First-principles data

AlCoNiCu [Pmmm] by SevenNet-0 (machine-learned potential) (remark: doubtful: it relaxed to a cell whose proportions differ from the given one's by over 8%) => shear modulus (Hill average) 53.62 GPa, Young's modulus (Hill average) 144.5 GPa, Poisson's ratio (Hill average) 0.348, longitudinal speed of sound in a polycrystal 5.551 km/s, transverse speed of sound in a polycrystal 2.682 km/s, elastic Debye temperature 396.6 K